DFT results

With r²SCAN+rVV10, we obtain for C$_9$H$_{11}$ClN$_2$O [P$\bar{1}$] an electron mass (at 12° from a) of 6.7 m_e, an electron mass (at 13° from the normal to the ab plane) of 10 m_e and an electron mass (at 14° from b) of 33 m_e.
With r2SCAN meta-GGA, we obtain for BiCuZrS4 [Imma] a hole mass (along c) of 0.44 m_e, a hole mass (along b) of 0.73 m_e and a hole mass (along a) of 0.91 m_e.
With r2SCAN meta-GGA, we obtain for Ba$_2$CaAu [P4mm] a formation energy of -0.39 eV per atom.
Calculations on Y$_3$Mg$_2$Cu$_7$ [R$\bar{3}$m] with r2SCAN meta-GGA yield a reflectance (450 nm) of 47 %, a reflectance (550 nm) of 61 %, a reflectance (633 nm) of 67 % and a reflectance (650 nm) of 68 %.
Calculations on CaZn$_2$Ge$_2$ [P4/nmm] with r2SCAN meta-GGA yield a colour CIELAB (L*) of 76, a colour CIELAB (a*) of 0.00, a colour CIELAB (b*) of -7 and a colour CIELAB (C*) of 7.
With r2SCAN meta-GGA, we obtain for LaY2Rh9 [R-3m] a resistivity times mean free path along worst axis of 14.5 ×10⁻¹⁶ Ω m².
Calculations on MgBr$_2$·9H$_2$O [C2/c] with r2SCAN meta-GGA yield a r2SCAN gap without the coupling of 5.06 eV.
Calculations on La$_3$Al$_4$Si$_4$ [Immm] with r2SCAN meta-GGA yield a resistivity times mean free path along worst axis of 21.2 ×10⁻¹⁶ Ω m².
With r²SCAN+rVV10, we obtain for C$_6$H$_6$N$_2$O$_3$ [P$\bar{1}$] an energy above hull of 199 meV/atom, a cohesive energy of 5.02 eV/atom and a density of 1.61 g/cm³.
With r2SCAN meta-GGA, we obtain for MgCo$_3$B$_2$ [P6/mmm] a reflectance (450 nm) of 42 %, a reflectance (550 nm) of 43 %, a reflectance (633 nm) of 52 % and a reflectance (650 nm) of 53 %.
Calculations on CeCrBO$_5$ [C2/c] with r²SCAN+U yield a magnetisation of 0.42 T.
Calculations on γ-barium aluminum pentafluoride with r2SCAN meta-GGA yield a distance to the next valence band of 0.00 eV.
With HSE06 hybrid DFT, we obtain for K$_2$HgAcF$_8$ [P$\bar{1}$] a calculated band gap of 2.17 eV.
With r2SCAN meta-GGA, we obtain for ZrPd$_2$Cu [Pmmn] a mean Bader charge (Zr) of 1.75 e, a mean Bader charge (Pd) of -0.77 e and a mean Bader charge (Cu) of -0.20 e.
With r2SCAN meta-GGA, we obtain for BaSnNb$_2$O$_8$ [C2/m] a field gradient Vzz (Ba) of -15.0 ×10²¹ V/m², a field gradient's asymmetry (Ba) of 0.64, a quadrupole coupling size (Ba) of 85.5 MHz, a highest NQR line (Ba) of 45.6 MHz, a field gradient Vzz (Sn) of -4.67 ×10²¹ V/m² and a field gradient's asymmetry (Sn) of 0.24.
Calculations on C$_9$H$_{16}$O [P3$_1$] with r²SCAN+rVV10 yield a bulk modulus of 11 GPa.